Calculated properties

| Formula | Space group | Case | Method | Remark | Electron affinity [eV] | experimental value |
|---|---|---|---|---|---|---|
| 3R-WS2 | R3m | sheet, 1 layer | DFT (LDA) | - | 4.0 | - |
| chalcopyrite copper gallium ditelluride(110) surface | - | 8.5 Å thick film | RPBE+D3 | - | 3.7 | - |
| 2H-WSSe | P63mc | sheet, 1 layer | PBE+D3(BJ) | doubtful | 4.0 | - |
| calcium difluoride | - | (111) film, ca. 9 Å thick, outermost fluorine exchanged for chlorine | DFT (LDA) | - | 3.5 | - |
| Al1 Ga1 O3 | - | Hg at the Ga position (Hg(Ga)) in a sheet, on 1 of 7 sublattice sites | hybrid DFT (HSE06) | doubtful | 8.8 | - |
| hafnium(IV) silicate(100) surface | P4̄2₁m | 4.5 Å thick film | revTPSS | - | 3.0 | - |
| Nb1 O4 V1(100) surface | Imm2 | 4.0 Å thick film | DFT-PBE | - | 3.9 | - |
| ordered Cd₀.₂Zn₀.₈Te(112̄0) surface | R3m | 6.5 Å thick film | DFT-PBEsol | - | 3.7 | - |
| tin(IV) oxide(0001) surface | P3₁21 | 6.3 Å thick film | DFT-PBEsol | - | 6.4 | SnO2 (rutile, P42/mnm): electron affinity 4.5 eV (approximate, from conduction band minimum versus vacuum) |
| ZrO2 | P42/nmc | (100) surface, 3.6 Å film | DFT-PBE | - | 2.7 | ZrO2 (phase not stated): electron affinity 2.4 eV |
| HfSn3S8 | C2/m | sheet, 2 layers | rev-vdW-DF2 | - | 6.0 | - |
| zinc diphosphide(001) surface | P4₁2₁2 | 9.2 Å thick film | HSE06@PBE | - | 3.4 | - |
| Al1 Ga5 P6(010) surface | Cm | 17.5 Å thick film | DFT-PBEsol | - | 4.2 | - |
| dialuminum trisulfide(0001) surface | R3̄c | 5.4 Å thick film | DFT (r2SCAN) | - | 3.8 | - |
| Ag1 O1 P1 Th1 | - | (100) film, ≈8-Å-thick layer with the outermost Th substituted by Hf, indices in the ordered crystal's lattice basis | DFT-PBEsol | - | 3.8 | - |
| ZrSiC2 | P63mc | (10-10) surface, 11.4 Å film | DFT-PBE | - | 3.0 | - |
| Li2ZnSi3 | P3m1 | (11-20) surface, 4.1 Å film | optB86b-vdW | - | 3.8 | - |
| wurtzite magnesium telluride(101̄0) surface | - | 4.0 Å thick film | DFT-PBE | - | 2.8 | - |
| zinc silicon nitride(112̄0) surface | R3m | 9.2 Å thick film | HSE06@PBE | - | 3.9 | - |
| Si2GeSn | P3m1 | (11-20) surface, 8.1 Å film, hydrogen-capped | DFT (LDA) | - | 3.5 | - |
| ordered In₀.₂₅Ga₀.₇₅Se | Cm | sheet, 1 layer thick | HSE06@PBE | doubtful | 3.8 | - |
| Sb2 Sn2 Te5(010) surface | Cm | 12.4 Å thick film | HSEsol | - | 4.0 | - |
| α-quartz germanium(IV) oxide(0001) surface | P3₁21 | 9.5 Å thick film | hybrid DFT (HSE06) | - | 4.3 | - |
| Be4 Cd1 Se5(100) surface | I4̄m2 | 5.6 Å thick film | DFT-PBEsol | - | 4.3 | - |